| crystal | space group | case | method | remark | result |
|---|---|---|---|---|---|
| bare Cu(111) surface | - | Si atom (in Cl3Si; bonded to 3 Cl, and to Cu of the surface) of reacted SiCl4 (split into Cl3Si (on Cu) and Cl (on Cu)), coverage 1.14 per nm² | RPBE ΔSCF on r2SCAN+rVV10 geometries | not checked against measurements; other products may be lower | silicon 2p3/2 core-electron binding energy shift (ΔCEBE) from Si bonded to 4 Cl in gaseous SiCl4, after addition of the work function of the surface without adsorbate -3.91 eV |
| amorphous In-Ga-Zn-O (In:Ga:Zn = 4:2:3) | - | O atom (bonded to 2 In, 1 Ga and 1 Zn at 1.93 to 2.18 Å), defect-free, quenched sample 6 | DFT-r2SCAN | such values missed their lab check; a learned potential made the glass | ¹⁷O quadrupolar coupling constant C_Q 3.33 MHz; EFG tensor asymmetry 0.86 |
| calcium and zirconium co-doped Al0.75Sc0.25N, hexagonal BN-like polymorph with planarity enforced, 2.08% and 2.08% of cation sites respectively | - | stress-free, one quasi-random Al34Sc12ZrCaN48 cell | r2SCAN+rVV10 | - | effective coordination number around Zr 4.9; mean bond length around Zr 2.095 Å; effective coordination number around N 4.5; mean bond length around N 2.005 Å |
| the gas-phase dissociation W(OMe)4 → W(OMe)3 + OCH3 | - | - | B2GP-PLYP-D3(BJ)//ωB97X-D3(BJ) | not checked against measurements | BDE at 0 K 4.24 eV |
| amorphous gallium zinc oxide with an atomic Ga:Zn ratio of 1:5 | - | Zn atom (bonded to 4 O; 3.72 Å from the defect) (the lower in shift of 2 such) at an O vacancy holding two H (charge +2; as one H on metal and a hydroxyl; the missing O was bonded to 2 Ga and 1 Zn; nearest metals Ga at 1.4 Å, Zn at 1.9 Å, Ga at 2.3 Å, Zn at 3.6 Å and Zn at 3.6 Å) | DFT-r2SCAN | not checked against measurements; a learned potential made the glass; includes a lasting rearrangement of the glass; without the cell's charged background, about 0.2 eV higher per unit of positive charge; with the core hole its sign may differ | initial-state ΔBE(Zn 1s) vs. the Zn mean in the defect-free film -0.59 eV; Zn 1s binding energy shift without final-state effects, relative to the same atom in the absence of the defect -0.44 eV |
| TaH3(cyclo[CCHCHCHCH])Cp adsorbed on Si-terminated TaSi2(10-12) | - | - | RPBE//rev-vdW-DF2 | the same calculation in rev-vdW-DF2 missed its lab check | formation energy E_f with respect to solid tantalum and gaseous CH4 and H2 12.46 eV |
| amorphous Al2O3 film surface with an areal OH density of 7.2/nm² | - | tetrakis(dimethylamido)molybdenum adsorbed, 1.11 nm² cell | r2SCAN+rVV10 | a lower, reacted state exists; a structure isn't fully relaxed; one patch of a glass that a learned potential made; the slab has a lower form | closest approach of the molecule's N to any surface Al atom 1.99 Å; closest approach of the molecule's N to any surface H atom 2.12 Å; maximum Mo-N bond elongation upon adsorption 12 %; Bader charge of the adsorbate 0.02 e |
| Pca2_1 HfO2:(Y,Ti) with 6.25% Y and 3.12% Ti on the cation sublattice and 1.56% charge-compensating V_O on the O sublattice | - | stress-free, one quasi-random Hf29Y2TiO63 cell | DFT-r2SCAN | not checked against measurements | a 5.246 Å; b-axis lattice constant 5.052 Å; c 5.084 Å |
| SiMe4 adsorbed on AlN(0001), with NH2 on three in four of the top Al atoms and NH3 on the rest | - | coverage 1.00 per nm², intact | r2SCAN+rVV10 | the slab has an unscreened polarization field | slab deformation energy 0.00 eV; E_def(adsorbate) 0.01 eV; adsorbate-slab interaction energy, excluding deformation energies -0.36 eV; nonlocal dispersion contribution to the adsorption energy -0.26 eV |
| InGaZnO4 | P2/m | Li on Zn's site next to a vacancy of In, with its cations ordered, on the In site with 6 O neighbours at a mean 2.19 Å, net spin 3 μB at charge +1 and 2 μB at charge 0 | DD-r2SCAN | the same atoms are lower as another defect; from an extrapolated curve; such barriers missed their lab check, and real ones can be far lower | classical electron trapping barrier from configuration-coordinate potential energy curves, defect charge +1 before capture 0.46 eV; Marcus barrier for electron capture in charge state +1 0.61 eV; classical hole trapping barrier from configuration-coordinate potential energy curves, defect charge 0 before capture 0.00 eV; activation barrier for capture of a hole at charge 0, Marcus model 0.01 eV |
| face-centered cubic Tl | - | r2SCAN structure | r2SCAN + Boltzmann transport with a constant mean free path | not checked against measurements; the lattice has imaginary phonons at 295 K in one or more functionals | orbital MR (B ⊥ I, Bλ = 100 T nm, three-axis average) 0.56 %; orbital MR (B ⊥ I, Bλ = 1000 T nm, three-axis average) 17 %; longitudinal orbital magnetoresistance Δρ/ρ at Bℓ = 100 T nm, averaged over three axes 0.34 %; longitudinal orbital magnetoresistance Δρ/ρ at Bℓ = 1000 T nm, averaged over three axes 8.2 % |
| o-HfO2 (Pca2₁, polar) with 6.25% of O sites vacant and uncompensated | - | stress-free, Hf32O60 cell, lowest unconstrained path found for polarization reversal in 32 formula units | HSE06 on r2SCAN+rVV10 geometries | not checked against measurements; may be too low; a path that begins at a vacancy wasn't tried | ferroelectric switching energy barrier 62.9 meV per formula unit |